Q: What does OFR2 give for a film, in (100) orientation, of SrZn2Al2 (slab thickness of about 8 Å, indexed in the ordered cell, Al atoms nearest the surface replaced with Si) (remark: doubtful)?
A: The density of states within about 0.2 eV of the Fermi energy is 0.336 states/eV per atom.

Task: estimate the vdW-DF2 result for ordered Zr5Cu2In0.5Ga0.5 in Cmmm, #65 (remark: doubtful: it includes the strain energy of another functional's geometry).
Answer: enthalpy of mixing ΔH_mix from the I4/mmm end members Zr5Cu2In and Zr5Cu2Ga 3.800 meV atom⁻¹

Measurements on In2O3 (R-3c) find a formation enthalpy of -925.92 kJ/mol (α, 298 K).
Task: estimate the WC result for corundum-type In2O3 in R-3c.
Answer: E_f -1.64 eV atom⁻¹

Q: What does PET-OMat-S (machine-learned potential) give for SrGaAlS4 in P4/nbm, #125 (remark: without LO-TO splitting)?
A: The highest phonon wavenumber at q = 0 (without LO–TO splitting) is 469 cm^-1.

Q: What does HSE06 hybrid DFT give for a neutral ruthenium-site vacancy in RuPtNi2Al2 in P4mm, #99 (24-atom cell, chemical potentials of the pure elements) (remark: doubtful: it includes the strain energy of another functional's geometry)?
A: The formation energy E_f is 0.88 eV.

Q: What does HSE12s give for the (010) La5Ga2 surface in Ibam, #72 (film 15.0 angstroms in thickness)?
A: The theoretical bandgap energy is 0.00 eV.

Q: What does HISS give for F substituting for O in Sr2TiOsO6 in Fm-3m (1 in 18) (remark: doubtful: the cells may be in different spin or electronic states, so their differences needn't come from the stated change)?
A: The density of states within about 0.4 eV of the Fermi energy is 0.115 states/eV per atom.

Q: What does r2SCAN meta-GGA give for a neutral Mo vacancy in TaNbMoP3 in Cm (36-atom cell, from the pure elements)?
A: The formation energy E_f is 3.12 eV.

Q: What does r2SCAN meta-GGA give for the (10-11) V2WMo2 surface in R-3m, #166 (film 7.2 angstroms in thickness)?
A: The workfunction is 3.62 eV.

Task: estimate the HISS result for the (11-20) Ta2MoN3 surface in P-6m2, #187 (film 7.3 angstroms in thickness) (remark: doubtful: it includes the strain energy of another functional's geometry).
Answer: surface energy 2.92 J m-2

Q: What does GAM give for an arsenic atom occupying an oxygen lattice site (site 3 of 4) in Na2H2Ni3P2O10 in P-1, #2 (1 in every 20 substituted) (remark: doubtful)?
A: The theoretical largest eigenvalue gap in the neighborhood of the Fermi level is 0.435 eV.

Q: What does HSE06 hybrid DFT give for ordered Ge0.25Si0.75 in Pm, #6?
A: The theoretical largest eigenvalue gap in the neighborhood of the Fermi level is 0.800 eV and the theoretical energy separation between the highest filled and lowest empty states is 0.800 eV.

Q: What does r2SCAN+D3(BJ) give for the neutral copper interstitial in BaGeOsO6 in P312, #149 (27-site supercell) (remark: doubtful: differences from other cells or methods may come from unequal k-meshes, smearings or other settings)?
A: The largest local magnetic moment (spin contribution) is 0.826 μB.

Q: What does SevenNet-0 (machine-learned potential) give for a silicon atom occupying a phosphorus lattice site in AgZnPO4 in I-4, #82 (1 in every 5 substituted)?
A: The ΔE_sub is 0.14 eV.

Task: estimate the MACE-MPA-0 (machine-learned potential) result for ordered Sn0.4Ge0.6S0.4Se0.6 in Cm, #8.
Answer: bulk modulus B_0 33 GPa

Task: estimate the PET-OMat-S (machine-learned potential) result for a neutral arsenic antisite on the antimony site (next to 4 Al) in ordered In0.25Al0.75As0.25Sb0.75 in Pm, #6 (32-atom cell, chemical potentials of the pure elements).
Answer: formation energy E_f -0.35 eV